DFT results

* gas-phase reaction NiCl2(OH2) → NiCl2 + H2O: a collision-limit estimate on r²SCAN-D4//PBE0-D3(BJ) (remark: not checked against measurements) maximum possible log10 k∞ at 200 °C, k∞ in s⁻¹ 7.7, maximum possible log10 k∞ at 300 °C, k∞ in s⁻¹ 9.0, maximum possible log10 k∞ at 400 °C, k∞ in s⁻¹ 10.0
* gas-phase reaction SnMeF3 → SnF3 + Me: a collision-limit estimate on ωB97M(2)//PBE0-D3(BJ) (remark: not checked against measurements) maximum possible log10 k∞ at 200 °C, k∞ in s⁻¹ -15.5, maximum possible log10 k∞ at 300 °C, k∞ in s⁻¹ -9.6, maximum possible log10 k∞ at 400 °C, k∞ in s⁻¹ -5.5
* the gas-phase reaction WBr6 → WBr5 + Br: a collision-limit estimate on ωB97M-V//PBE0-D3(BJ) (remark: not checked against measurements; unsure, as CCSD(T) disagrees; spin-orbit coupling is treated only roughly) maximum possible log10 k∞ at 200 °C, k∞ in s⁻¹ 7.9, maximum possible log10 k∞ at 300 °C, k∞ in s⁻¹ 9.6, maximum possible log10 k∞ at 400 °C, k∞ in s⁻¹ 10.8
* the gas-phase reaction BCl2(OPh) → BCl2 + OPh: a collision-limit estimate on r²SCAN-D4//PBE0-D3(BJ) (remark: not checked against measurements) maximum possible log10 k∞ at 200 °C, k∞ in s⁻¹ -30.0, maximum possible log10 k∞ at 300 °C, k∞ in s⁻¹ -21.3, maximum possible log10 k∞ at 400 °C, k∞ in s⁻¹ -15.3
* the gas-phase reaction SnH3(OH) → SnH3 + OH: a collision-limit estimate on r²SCAN-D4//PBE0-D3(BJ) (remark: not checked against measurements) maximum possible log10 k∞ at 200 °C, k∞ in s⁻¹ -23.0, maximum possible log10 k∞ at 300 °C, k∞ in s⁻¹ -16.1, maximum possible log10 k∞ at 400 °C, k∞ in s⁻¹ -11.2
* gas-phase reaction Zn(nPr)Cl → ZnCl + nPr: a collision-limit estimate on PBE0-D3(BJ) (remark: not checked against measurements) maximum possible log10 k∞ at 200 °C, k∞ in s⁻¹ -12.3, maximum possible log10 k∞ at 300 °C, k∞ in s⁻¹ -6.9, maximum possible log10 k∞ at 400 °C, k∞ in s⁻¹ -3.1
* gas-phase reaction Ga(nPr)3 → Ga(nPr)2 + nPr: a collision-limit estimate on PBE0-D3(BJ) (remark: not checked against measurements) maximum possible log10 k∞ at 200 °C, k∞ in s⁻¹ -10.5, maximum possible log10 k∞ at 300 °C, k∞ in s⁻¹ -4.9, maximum possible log10 k∞ at 400 °C, k∞ in s⁻¹ -1.1
* the gas-phase reaction W(PF3)4 → W(PF3)3 + PF3: a collision-limit estimate on r²SCAN-D4//PBE0-D3(BJ) (remark: not checked against measurements) maximum possible log10 k∞ at 200 °C, k∞ in s⁻¹ -1.4, maximum possible log10 k∞ at 300 °C, k∞ in s⁻¹ 2.2, maximum possible log10 k∞ at 400 °C, k∞ in s⁻¹ 4.6
* gas-phase reaction TiMe2 → TiMe + Me: a collision-limit estimate on ωB97M-V//PBE0-D3(BJ) (remark: not checked against measurements) maximum possible log10 k∞ at 200 °C, k∞ in s⁻¹ -12.4, maximum possible log10 k∞ at 300 °C, k∞ in s⁻¹ -7.3, maximum possible log10 k∞ at 400 °C, k∞ in s⁻¹ -3.8
* gas-phase reaction AlMe2Cl → AlMeCl + Me: a collision-limit estimate on r²SCAN-D4//PBE0-D3(BJ) (remark: not checked against measurements) maximum possible log10 k∞ at 200 °C, k∞ in s⁻¹ -17.3, maximum possible log10 k∞ at 300 °C, k∞ in s⁻¹ -11.2, maximum possible log10 k∞ at 400 °C, k∞ in s⁻¹ -6.8
* gas-phase reaction Pd(EtCp)2 → Pd(EtCp) + EtCp: a collision-limit estimate on PBE0-D3(BJ) (remark: not checked against measurements; a ground state's spin is unsure) maximum possible log10 k∞ at 200 °C, k∞ in s⁻¹ -6.7, maximum possible log10 k∞ at 300 °C, k∞ in s⁻¹ -1.9, maximum possible log10 k∞ at 400 °C, k∞ in s⁻¹ 1.4
* gas-phase reaction GeH3(OMe) → GeH3 + OMe: a collision-limit estimate on CCSD(T)//PBE0-D3(BJ) (remark: not checked against measurements) maximum possible log10 k∞ at 200 °C, k∞ in s⁻¹ -22.5, maximum possible log10 k∞ at 300 °C, k∞ in s⁻¹ -15.4, maximum possible log10 k∞ at 400 °C, k∞ in s⁻¹ -10.5